Computed values

Task: estimate the DFT-PBEsol result for SiO2 (P1) (-1% biaxial strain in the (001) plane).
Answer: E$_{strained}$ − E$_{unstrained}$ 1.134 meV/atom and avg. in-plane stress (+ = tension) -0.828 GPa

Q: What does BLYP give for a two-dimensional (2D) nanosheet of Si$_{3}$H (both in-plane lattice constants changed by +2%)?
A: The E$_{strained}$ − E$_{unstrained}$ is 7.425 meV/atom and the mean normal membrane stress (tension positive) is 3.649 N/m.

Task: estimate the MACE-MPA-0 (machine-learned potential) result for a sheet of VHfS2Se2 (+0.5% biaxial strain in its plane).
Answer: E$_{strained}$ − E$_{unstrained}$ 0.410 meV/atom and mean normal membrane stress (tension positive) 0.364 N/m

Task: estimate the MACE-MPA-0 (machine-learned potential) result for ordered Sn$_{0.5}$Si$_{0.5}$O$_{2}$ (P6$_{3}$, hexagonal) (biaxially strained by -3% in the (0001) plane, cell otherwise fixed).
Answer: E$_{strained}$ − E$_{unstrained}$ 6.325 meV/atom and avg. in-plane stress (+ = tension) -1.806 GPa

Task: estimate the revTPSS result for tetragonal PbTiO$_{3}$ (P4mm, tetragonal) ((001) biaxial strain, ε = -1.6%) (remark: doubtful: it relaxed to a cell whose proportions differ from the given one's by over 8%).
Answer: E$_{strained}$ − E$_{unstrained}$ 5.823 meV/atom and avg. in-plane stress (+ = tension) -4.351 GPa

Task: estimate the DFT (LDA) result for SrPbTi$_{2}$O$_{6}$ (P4/mmm, tetragonal) ((001) biaxial strain, ε = +1%).
Answer: E$_{strained}$ − E$_{unstrained}$ 2.656 meV/atom and avg. in-plane stress (+ = tension) 3.893 GPa

Q: What does rigid-ion Morse (force field) give for TiGeSiO$_{6}$ (P2, monoclinic) ((001) biaxial strain, ε = -1%)?
A: The E$_{strained}$ − E$_{unstrained}$ is 1.553 meV/atom and the avg. in-plane stress (+ = tension) is -1.486 GPa.

Task: estimate the PBE+D3(BJ) result for trigonal Te (P3$_{1}$21, trigonal) ((0001) biaxial strain, ε = +1%).
Answer: E$_{strained}$ − E$_{unstrained}$ 0.854 meV/atom and avg. in-plane stress (+ = tension) 0.423 GPa

Task: estimate the SevenNet-0+D3(BJ) (machine-learned potential) result for Ga$_{3}$As$_{2}$Sb (P3m1, trigonal) (applied [11$\bar{2}$0]–[1$\bar{1}$00] shear of +6.75%).
Answer: E$_{strained}$ − E$_{unstrained}$ 7.624 meV/atom and shear stress τ 1.465 GPa

Task: estimate the PET-OMat-S+D3(BJ) (machine-learned potential) result for CsReN$_{2}$F$_{2}$ (C2/c, monoclinic) (uniaxial strain ∥ [100]: +1%).
Answer: E$_{strained}$ − E$_{unstrained}$ 0.164 meV/atom and uniaxial stress σ (positive in tension) 0.291 GPa

Task: estimate the SevenNet-l3i5+D3(BJ) (machine-learned potential) result for BiSbTe$_{2}$ (P3m1, trigonal) ((0001) biaxial strain, ε = -1.2%).
Answer: E$_{strained}$ − E$_{unstrained}$ 1.414 meV/atom and avg. in-plane stress (+ = tension) -0.583 GPa

Task: estimate the MACE-MPA-0 (machine-learned potential) result for Co$_{2}$PtNiSi$_{4}$ (Pm, monoclinic) ((001) biaxial strain, ε = -2%).
Answer: E$_{strained}$ − E$_{unstrained}$ 9.224 meV/atom and avg. in-plane stress (+ = tension) -5.954 GPa

Task: estimate the GFN1-xTB (tight binding) result for ordered Ge$_{0.375}$Si$_{0.625}$ (Amm2, orthorhombic) (uniaxial strain ∥ [010]: -1.6%).
Answer: E$_{strained}$ − E$_{unstrained}$ 2.106 meV/atom and uniaxial stress σ (positive in tension) -1.835 GPa

Q: What does MACE-MPA-0+D3(BJ) (machine-learned potential) give for rutile SnO2 (P42/mnm) (+0.75% shear strain between [100] and [001])?
A: The E$_{strained}$ − E$_{unstrained}$ is 0.191 meV/atom and the shear stress τ is 0.659 GPa.

Q: What does DFT (LDA) give for ordered Sc$_{0.8}$In$_{0.2}$N (R$\bar{3}$m, rhombohedral) (uniaxial strain ∥ [11$\bar{2}$0]: -0.5%)?
A: The E$_{strained}$ − E$_{unstrained}$ is 0.378 meV/atom and the uniaxial stress σ (positive in tension) is -1.970 GPa.

Q: What does GFN1-xTB (tight binding) give for ordered GaP$_{0.5}$As$_{0.5}$ (Cm, monoclinic) (uniaxial strain ∥ [100]: +1.5%)?
A: The E$_{strained}$ − E$_{unstrained}$ is 1.443 meV/atom and the uniaxial stress σ (positive in tension) is 1.336 GPa.

Q: What does DFT-PBEsol give for Cu$_{10}$Hg$_{2}$Sb$_{4}$S$_{13}$ (I$\bar{4}$2m, tetragonal) ((001) biaxial strain, ε = -2%)?
A: The E$_{strained}$ − E$_{unstrained}$ is 4.285 meV/atom and the avg. in-plane stress (+ = tension) is -1.613 GPa.

Q: What does DFT-PBEsol give for Sr$_{2}$HfZrO$_{6}$ (I4/m, tetragonal) ((001) biaxial strain, ε = +1.6%)?
A: The E$_{strained}$ − E$_{unstrained}$ is 6.049 meV/atom and the avg. in-plane stress (+ = tension) is 4.649 GPa.

Q: What does DFT-PBE give for a two-dimensional (2D) nanosheet of HfPt$_{2}$SSe$_{5}$ (uniaxial strain of +2% parallel to the shortest primitive vector, no Poisson relaxation)?
A: The E$_{strained}$ − E$_{unstrained}$ is 3.331 meV/atom and the uniaxial stress as force per unit width (positive for tension) is 1.476 N/m.

Task: estimate the PET-MAD-S 1.6+D3(BJ) (machine-learned potential) result for TiSn$_{2}$S$_{4}$Se$_{2}$ (P3m1, trigonal) (applied [1$\bar{1}$00]–[0001] shear of +4.5%).
Answer: E$_{strained}$ − E$_{unstrained}$ 1.539 meV/atom and shear stress τ 0.504 GPa

Q: What does PET-OMat-S (machine-learned potential) give for K$_{2}$BiAsSnS$_{6}$ (P3, trigonal) (biaxially strained by +3% in the (0001) plane, cell otherwise fixed)?
A: The E$_{strained}$ − E$_{unstrained}$ is 11.68 meV/atom and the avg. in-plane stress (+ = tension) is 2.103 GPa.

Q: What does rigid-ion Morse (force field) give for GeSiO4 (Cmmm) (+1.2% uniaxial strain along [100])?
A: The E$_{strained}$ − E$_{unstrained}$ is 1.324 meV/atom and the uniaxial stress σ (positive in tension) is 3.929 GPa.

Task: estimate the GFN1-xTB (tight binding) result for ordered Ga$_{0.75}$Al$_{0.25}$P (R3m, rhombohedral) (applied [1$\bar{1}$00]–[11$\bar{2}$0] shear of +4.5%).
Answer: E$_{strained}$ − E$_{unstrained}$ 5.950 meV/atom and shear stress τ 1.913 GPa

Task: estimate the PET-OMat-S (machine-learned potential) result for TlAlSSe (R3m, rhombohedral) ((0001) biaxial strain, ε = +1.5%).
Answer: E$_{strained}$ − E$_{unstrained}$ 3.001 meV/atom and avg. in-plane stress (+ = tension) 1.444 GPa

Task: estimate the MACE-MPA-0 (machine-learned potential) result for ordered CoGe$_{0.25}$Si$_{0.75}$ (R3, rhombohedral) ((10$\bar{1}$0) biaxial strain, ε = -3.6%).
Answer: E$_{strained}$ − E$_{unstrained}$ 42.59 meV/atom and avg. in-plane stress (+ = tension) -17.62 GPa

Task: estimate the SevenNet-l3i5 (machine-learned potential) result for SnSiGe2 (R3m) (+2% biaxial strain in the (0001) plane).
Answer: E$_{strained}$ − E$_{unstrained}$ 6.671 meV/atom and avg. in-plane stress (+ = tension) 2.051 GPa

Q: What does MEAM (force field) give for MnCo$_{4}$Ni$_{3}$ (P$\bar{4}$m2, tetragonal) ((100) biaxial strain, ε = +0.8%)?
A: The E$_{strained}$ − E$_{unstrained}$ is 1.044 meV/atom and the avg. in-plane stress (+ = tension) is 1.849 GPa.

Task: estimate the PET-MAD-S 1.6 (machine-learned potential) result for Si$_{2}$CGe (Pm, monoclinic) (biaxially strained by -2.25% in the (001) plane, cell otherwise fixed).
Answer: E$_{strained}$ − E$_{unstrained}$ 15.38 meV/atom and avg. in-plane stress (+ = tension) -7.705 GPa

Task: estimate the SCAN result for ordered Si$_{0.5}$Sn$_{0.5}$ (Pmma, orthorhombic) ((001) biaxial strain, ε = -2.4%).
Answer: E$_{strained}$ − E$_{unstrained}$ 10.43 meV/atom and avg. in-plane stress (+ = tension) -2.869 GPa

Q: What does Tersoff (force field) give for zinc-blende Si$_{0.5}$Ge$_{0.5}$ (applied [110]–[001] shear of +1.8%)?
A: The E$_{strained}$ − E$_{unstrained}$ is 1.498 meV/atom and the shear stress τ is 1.253 GPa.

Task: estimate the GFN1-xTB (tight binding) result for ordered MoS$_{1.5}$Se$_{0.5}$ (P3m1, trigonal) (uniaxial strain ∥ [1$\bar{1}$00]: +1%) (remark: doubtful: it relaxed to a cell whose proportions differ from the given one's by over 8%).
Answer: E$_{strained}$ − E$_{unstrained}$ 0.735 meV/atom and uniaxial stress σ (positive in tension) 1.262 GPa

Task: estimate the DFT-PBE result for In$_{3}$GaP$_{2}$As$_{2}$ (P$\bar{4}$m2, tetragonal) (applied [100]–[001] shear of +4.5%).
Answer: E$_{strained}$ − E$_{unstrained}$ 6.458 meV/atom and shear stress τ 1.768 GPa